DFT results

Formula  Space group  Case  Functional  Result
MgN5Zr4  I4/m, No. 87  wavelength: 633, thickness: 10  DFT-r2SCAN  minimum ħω_p over polarizations 4.96 eV; second-largest principal plasma energy ħω_p as a fraction of the largest 0.68; width of the transparency window above the lowest plasmon 0.66 eV; optical reflectivity at a wavelength of 633 nm 78 %; −ε_1/ε_2 at 633 nm 1.91; CIELAB L* 86
MoNbTe4  P-6m2, No. 187  -  DFT-r2SCAN  minimum ħω_p over polarizations 0.81 eV; second-largest principal plasma energy ħω_p as a fraction of the largest 1; fraction of incident solar radiation absorbed by a flat surface 59 %; daylight transmittance at a film thickness of 10 nm 27 %; −ε_1/ε_2 at 633 nm 0.00; optical reflectivity at a wavelength of 633 nm 41 %
B6Li  Pm-3m, No. 221  -  DFT-r2SCAN  minimum ħω_p over polarizations 5.12 eV; second-largest principal plasma energy ħω_p as a fraction of the largest 1; fraction of incident solar radiation absorbed by a flat surface 33 %; daylight transmittance at a film thickness of 10 nm 95 %; −ε_1/ε_2 at 800 nm 7.00; optical reflectivity at a wavelength of 800 nm 91 %
C2SiTi4  Cmcm, No. 63  wavelength: 633, thickness: 10  DFT-r2SCAN  minimum ħω_p over polarizations 1.94 eV; second-largest principal plasma energy ħω_p as a fraction of the largest 0.96; optical reflectivity at a wavelength of 633 nm 50 %; −ε_1/ε_2 at 633 nm 0.00; CIELAB L* 74; CIE a* 1
C2NbZr  R-3m, No. 166  wavelength: 633, thickness: 10  DFT-PBEsol  minimum ħω_p over polarizations 5.42 eV; second-largest principal plasma energy ħω_p as a fraction of the largest 0.93; optical reflectivity at a wavelength of 633 nm 30 %; −ε_1/ε_2 at 633 nm 0.00; CIELAB L* 66; CIE a* -3
InSb2Te4  R-3m, No. 166  wavelength: 633, thickness: 10  r²SCAN+rVV10  minimum ħω_p over polarizations 2.83 eV; second-largest principal plasma energy ħω_p as a fraction of the largest 1; optical reflectivity at a wavelength of 633 nm 59 %; −ε_1/ε_2 at 633 nm 0.00; CIELAB L* 83; CIE a* 0.00
Ca3LaTe4  Pm-3m, No. 221  -  DFT-r2SCAN  minimum ħω_p over polarizations 2.88 eV; second-largest principal plasma energy ħω_p as a fraction of the largest 1; fraction of incident solar radiation absorbed by a flat surface 76 %; daylight transmittance at a film thickness of 10 nm 91 %; −ε_1/ε_2 at 633 nm 0.00; optical reflectivity at a wavelength of 633 nm 11 %
2H-NbS2  P63/mmc, No. 194  -  DFT-r2SCAN  minimum ħω_p over polarizations 1.35 eV; second-largest principal plasma energy ħω_p as a fraction of the largest 1; fraction of incident solar radiation absorbed by a flat surface 70 %; daylight transmittance at a film thickness of 10 nm 70 %; −ε_1/ε_2 at 633 nm 0.00; optical reflectivity at a wavelength of 633 nm 24 %
MoNbS4  R3m, No. 160  -  DFT-r2SCAN  minimum ħω_p over polarizations 1.15 eV; second-largest principal plasma energy ħω_p as a fraction of the largest 1; fraction of incident solar radiation absorbed by a flat surface 66 %; daylight transmittance at a film thickness of 10 nm 46 %; −ε_1/ε_2 at 633 nm 0.00; optical reflectivity at a wavelength of 633 nm 33 %
LaSrTe2  R-3m, No. 166  wavelength: 1064, thickness: 10  DFT-PBEsol  minimum ħω_p over polarizations 3.28 eV; second-largest principal plasma energy ħω_p as a fraction of the largest 1; width of the transparency window above the lowest plasmon 0.00 eV; optical reflectivity at a wavelength of 1064 nm 42 %; −ε_1/ε_2 at 1064 nm 0.71; CIELAB L* 51
AlIrMg2  P63/mmc, No. 194  -  DFT-r2SCAN  minimum ħω_p over polarizations 4.18 eV; second-largest principal plasma energy ħω_p as a fraction of the largest 1; fraction of incident solar radiation absorbed by a flat surface 41 %; daylight transmittance at a film thickness of 10 nm 30 %; −ε_1/ε_2 at 633 nm 0.00; optical reflectivity at a wavelength of 633 nm 40 %
OTa  Pm-3m, No. 221  wavelength: 633, thickness: 10  DFT-r2SCAN  minimum ħω_p over polarizations 5.37 eV; second-largest principal plasma energy ħω_p as a fraction of the largest 1; optical reflectivity at a wavelength of 633 nm 51 %; −ε_1/ε_2 at 633 nm 0.00; CIELAB L* 75; CIE a* 6
BaCu10La  Pmmm, No. 47  wavelength: 555, thickness: 200  DFT-PBEsol  minimum ħω_p over polarizations 3.23 eV; second-largest principal plasma energy ħω_p as a fraction of the largest 0.62; optical reflectivity at a wavelength of 555 nm 49 %; −ε_1/ε_2 at 555 nm 0.15; CIELAB L* 76.9; CIE a* 3
BiCaSc  P4/nmm, No. 129  wavelength: 633, thickness: 10  DFT-r2SCAN  minimum ħω_p over polarizations 0.16 eV; second-largest principal plasma energy ħω_p as a fraction of the largest 1; optical reflectivity at a wavelength of 633 nm 36 %; −ε_1/ε_2 at 633 nm 0.00; CIELAB L* 64; CIE a* 5
AlB6V2  P6/mmm, No. 191  wavelength: 633, thickness: 10  DFT-PBEsol  minimum ħω_p over polarizations 3.78 eV; second-largest principal plasma energy ħω_p as a fraction of the largest 1; optical reflectivity at a wavelength of 633 nm 57 %; −ε_1/ε_2 at 633 nm 0.15; CIELAB L* 79; CIE a* 0.00
CaSe4Y3  I4/mmm, No. 139  -  r²SCAN+rVV10  minimum ħω_p over polarizations 3.22 eV; second-largest principal plasma energy ħω_p as a fraction of the largest 1; fraction of incident solar radiation absorbed by a flat surface 36 %; daylight transmittance at a film thickness of 10 nm 86 %; −ε_1/ε_2 at 633 nm 2.21; optical reflectivity at a wavelength of 633 nm 70 %